Calculated properties

Q: What does r2SCAN meta-GGA give for GaSH (space group P-6m2, no. 187)?
A: The density of states within about 0.2 eV of the Fermi level is 0.283 states/eV per atom and the mean Fermi velocity is 6.964 10⁵ m/s.

Q: What does MS-B86bl give for PbWO4 (space group Cmcm, no. 63)?
A: The theoretical band gap is 1.35 eV.
Experimentally, PbWO4 (scheelite, I41/a) has a band gap of 3.9 eV.

Q: What does LAK give for Mn5Fe (space group P-62m) (+3.38% shear strain between [11-20] and [1-100])?
A: The density of states within about 0.2 eV of the Fermi level is 1.185 states/eV per atom.

Task: estimate the HSE06 hybrid DFT result for HfTiPdCu (space group P4mm, no. 99) (remark: doubtful: it includes the strain energy of another functional's geometry).
Answer: formation energy -0.42 eV/atom

Task: estimate the r2SCAN meta-GGA result for CoCuIn3 (space group P3m1) (+3% biaxial strain in the (11-20) plane).
Answer: density of states within about 0.2 eV of the Fermi level 0.367 states/eV per atom, Drude plasma energy (mean over directions) 4.184 eV, resistivity times mean free path, ρλ (mean over directions) 17.68 10⁻¹⁶ Ω m², energy relative to the unstrained cell 16.47 meV/atom and mean in-plane stress, positive in tension 4.564 GPa

Task: estimate the MACE-MPA-0 (machine-learned potential) result for B19 VPt (space group Pmma) (-0.8% uniaxial strain along [010]).
Answer: energy relative to the unstrained cell 1.068 meV/atom and uniaxial stress, positive in tension -3.029 GPa

Q: What does r2SCAN meta-GGA give for A15 Mo3Al?
A: The density of states within about 0.4 eV of the Fermi level is 0.418 states/eV per atom, the shear modulus (Hill average) is 129.1 GPa, the Young's modulus (Hill average) is 327.9 GPa, the elastic constant C11 is 453.5 GPa, the elastic constant C12 is 130.4 GPa and the elastic constant C44 is 111.0 GPa.

Q: What does DFT (PBEsol) give for ZrIrSi (space group Pnma, no. 62)?
A: The shear modulus (Hill average) is 119.0 GPa, the Young's modulus (Hill average) is 302.2 GPa, the Poisson's ratio (Hill average) is 0.270, the longitudinal speed of sound in a polycrystal is 5.883 km/s, the transverse speed of sound in a polycrystal is 3.302 km/s and the elastic Debye temperature is 435.9 K.